DFT results

PbZnTe2 (No. 166) by MACE-MPA-0 (machine-learned potential) -> elastic tensor component C44 18.28 GPa